Simulation summary

[HSE06] NaCaLuH6 (P-6), neutral Na-on-Lu antisite, 54-atom cell, from the pure elements (remark: doubtful: it includes the strain energy of another functional's geometry): formation energy = 8.10 eV
[BEEF-vdW] Sc3Ru2Co, (110)-cut slab, about 9 Å thick ({110} on the underlying cubic axes), with Mg for the outermost Co: calculated band gap = 0.00 eV
[r²SCAN+SOC] Cu2HgGeSe2Te2 (110) (#42), 6.0 Å film: electron affinity = 4.58 eV
[LDA] InGaPSb (P3m1), Sn substituting for In, 11.1% Sn: density of states within about 0.4 eV of the Fermi level = 0.215 states/eV per atom
[PBEsol+DMFT] Sr2CoPtN (P4/mmm): largest lasting moment of a d shell in the paramagnet = 1.611 μB, largest instantaneous moment of a d shell = 1.960 μB
[r2SCAN] La2CoCuC (#123): lattice constant a = 5.311 Å, lattice constant c = 3.600 Å
[LDA] Ti3Nb2C4 (001) (#12), 19.6 Å film (remark: doubtful: it includes the strain energy of another functional's geometry): surface energy = 2.87 J/m2
[PBEsol] SrFeCoSi2 (100) (#119), 11.9 Å film: calculated band gap = 0.00 eV
[r2SCAN] LaYAl2 (#225), neutral antisite yttrium on the lanthanum sublattice, 32-atom cell, from the pure elements: formation energy = -0.02 eV
[LDA] Ir7Pt (#225), neutral iridium monovacancy (next to 10 Ir and 2 Pt), 32-atom cell, Ir-rich: formation energy = 1.55 eV
[mBEEF] Ba2CrNbO6 (Fm-3m), Co substituting for Cr, 1 in 4 (remark: not the ground state; doubtful): calculated widest gap near the Fermi level = 0.577 eV
[mTASK] RaSr3S4 (Cmmm): calculated widest gap near the Fermi level = 4.449 eV, calculated gap between filled and empty levels = 4.449 eV
[r2SCAN] FeRhCo2 (I-4m2), (100) surface, 5.4 Å film: surface energy = 2.33 J/m2
[PBEsol] Co2Pt5Ni3 (100) (#12), 16.3 Å film: density of states within about 0.2 eV of the Fermi level = 1.325 states/eV per atom, spin polarisation near the Fermi level = -59.66 %, largest spin moment on one atom = 2.034 μB
[HSE06] AlNbO4 (#13), neutral oxygen monovacancy (next to 2 Al and 1 Nb), 48-atom cell: calculated widest gap near the Fermi level = 2.655 eV, calculated gap between filled and empty levels = 1.968 eV
[r²SCAN+rVV10] Sc2Ni2Zn (010) (#71), 7.7 Å film: work function = 3.96 eV
[PET-MAD-S 1.6 (machine-learned potential)] BaIrIn2 (R3m), (11-20) surface, 9.3 Å film: surface energy = 0.71 J/m2
[rev-vdW-DF2] Mg2RhSi (11-20) (#194), 10.4 Å film (remark: doubtful: it includes the strain energy of another functional's geometry): surface energy = 1.40 J/m2
[PBEsol] DyTiGe, (001)-cut slab, about 8 Å thick: density of states within about 0.2 eV of the Fermi level = 2.518 states/eV per atom, spin polarisation near the Fermi level = -74.59 %, largest spin moment on one atom = 4.654 μB
[SevenNet-l3i5 (machine-learned potential)] HfNi4 (#87): volume = 12.6 Å³/atom
[PBEsol] Ba2La4Sb3O2 (101) (#139), 4.8 Å film: work function = 2.40 eV
[HSE06] MoIr6Rh (P-6m2), neutral Rh-on-Ir antisite (site 2 of 2), 24-atom cell: density of states within about 0.4 eV of the Fermi level = 0.793 states/eV per atom
[vdW-DF-cx] Ca2Pt3Zn (R-3m), neutral Ca vacancy, 24-atom cell: density of states within about 0.4 eV of the Fermi level = 0.396 states/eV per atom
[r2SCAN] TaCo (010) (#63), 12.4 Å film: mean distance to the nearest neighbour = 2.491 Å, distance between the film's outermost nuclei = 11.32 Å, shortest distance between two atoms = 2.333 Å